{"formula": "Si0.5Ge0.5(100)-2×1:H (one per dimer atom) after H→F exchange at 0.8 per nm²", "case": "recoil ejection of SiF from the surface, kick along the outward normal to the group SiF as a whole, which has 2 Si-Si and 1 Si-Ge bonds to the surface and whose Si lies 1.57 Å below the highest atom, 1.22 nm² cell at 0 K", "xc": "r2SCAN", "remark": "on a coarse k-mesh that may miss the band edges", "calculated band gap of the slab (before the kick) [eV]": 1.64}
{"formula": "AlN(0001):OH(0.75 ML)+H2O(0.25 ML) on top Al atoms", "case": "recoil ejection of H from the surface, kick along the outward normal to the H atom, which has 1 H-O bond to the surface and is outermost, 1.00 nm² cell at 0 K", "xc": "r2SCAN", "remark": "on a coarse k-mesh that may miss the band edges", "calculated band gap of the slab (before the kick) [eV]": 3.88}
{"formula": "Si(110) with H beyond one per top Si atom, the excess being 9.6 per nm²", "case": "recoil ejection of H from the surface, kick along the outward normal to the H atom, which has 1 H-Si bond to the surface and is outermost, 1.25 nm² cell at 0 K", "xc": "r2SCAN", "remark": "on a coarse k-mesh that may miss the band edges", "calculated band gap of the slab (before the kick) [eV]": 2.23}
{"formula": "(1-102)-oriented fluorinated α-Al2O3 with 8.2 terminal F per nm² and 8.2 bridging F per nm²", "case": "recoil ejection of AlF from the surface, kick along the outward normal to the group AlF as a whole, which has 3 Al-O and 2 Al-F bonds to the surface and whose Al lies 1.57 Å below the highest atom, 1.22 nm² cell at 0 K", "xc": "r2SCAN", "remark": "on a coarse k-mesh that may miss the band edges", "calculated band gap of the slab (before the kick) [eV]": 6.21}
{"formula": "reconstructed amorphous SiO2 surface with free OH, with 0.7 HF/nm² added", "case": "recoil ejection of F from the surface, kick along the outward normal to the F atom, which has 1 F-Si bond to the surface and is outermost, 1.45 nm² cell at 0 K", "xc": "r2SCAN", "remark": "a learned potential made the glass; on a coarse k-mesh that may miss the band edges", "calculated band gap of the slab (before the kick) [eV]": 6.43}